According to r2SCAN meta-GGA, dilute-limit Co incorporation in Ti₆Sn₂O [P3̄m1, trigonal] (remark: it replaces Ti; with a chemical potential of -0.43 eV for the replaced atom) has a heat of solution from its element of 0.53 eV. According to r2SCAN meta-GGA, dilute-limit Ni incorporation in FeB-type TiB (remark: it replaces B; with a chemical potential of -1.79 eV for the replaced atom) has a heat of solution from its element of 0.81 eV. At the r2SCAN meta-GGA level, dilute-limit Hf incorporation in bcc Cr (remark: it replaces Cr) shows a heat of solution from its element of 1.60 eV, a heat of solution at saturation of 1.60 eV, a change of volume of 11.0 Å³ per solute atom and a solute moment of 0.2 μB. At the r2SCAN meta-GGA level, dilute-limit Si incorporation in γ-Mg₁₇Al₁₂ (remark: it replaces Al; with a chemical potential of 0.0 eV for the replaced atom) shows a heat of solution from its element of 0.26 eV. According to r2SCAN meta-GGA, a dilute N_O center in BaNb₄O₆ [P4/mmm, tetragonal] (remark: with a chemical potential of -4.53 eV for the replaced atom) has a heat of solution from its element of -2.32 eV. According to r2SCAN meta-GGA, a dilute Mn solute in YNiGa2 [Cmcm] (remark: it replaces Ga; with a chemical potential of -0.81 eV for the replaced atom) has a heat of solution from its element of 0.18 eV. At the r2SCAN meta-GGA level, a dilute O_B center in Mo₂RuB₂ [Pnnm, orthorhombic] (remark: with a chemical potential of -0.77 eV for the replaced atom) shows a heat of solution from its element of -0.03 eV. At the r2SCAN meta-GGA level, dilute-limit Cr incorporation in Ba₂ZrRuO₆ [Fm3̄m, cubic] (remark: it replaces Ru; with a chemical potential of -1.92 eV for the replaced atom) shows a heat of solution from its element of -5.27 eV. According to r2SCAN meta-GGA, dilute-limit Cr incorporation in Nb₃B₄ [Immm, orthorhombic] (remark: it replaces Nb; with a chemical potential of -1.2 eV for the replaced atom) has a heat of solution from its element of 0.25 eV. At the r2SCAN meta-GGA level, dilute-limit Al incorporation in Cu (remark: it replaces Cu) shows a heat of solution from its element of -0.72 eV, a heat of solution at saturation of 0.10 eV, a change of volume of 2.3 Å³ per solute atom and a strongest binding with a neighbouring vacancy of 0.06 eV. At the r2SCAN meta-GGA level, a dilute F_C center in H-phase Ti₂AlC (remark: with a chemical potential of -2.12 eV for the replaced atom) shows a heat of solution from its element of -3.41 eV. According to r2SCAN meta-GGA, a dilute O solute on B's site in MoB [I41/amd] (remark: with a chemical potential of -1.05 eV for the replaced atom) has a heat of solution from its element of -0.28 eV. According to r2SCAN meta-GGA, dilute-limit Fe incorporation in Cu₃Al [Pmmn, orthorhombic] (remark: it replaces Cu; with a chemical potential of -0.07 eV for the replaced atom) has a heat of solution from its element of 0.55 eV. According to r2SCAN meta-GGA, a dilute Mg solute in HfRh [Pm-3m] (remark: it replaces Hf; with a chemical potential of -0.45 eV for the replaced atom) has a heat of solution from its element of -0.58 eV. According to r2SCAN meta-GGA, dilute-limit Sn incorporation in TaRhGe [Pnma, orthorhombic] (remark: it replaces Ge; with a chemical potential of -0.69 eV for the replaced atom) has a heat of solution from its element of 0.88 eV. According to r2SCAN meta-GGA, a dilute Mg solute on Ta's site in delta-TaN [Fm-3m] (remark: with a chemical potential of -0.6 eV for the replaced atom) has a heat of solution from its element of -2.63 eV.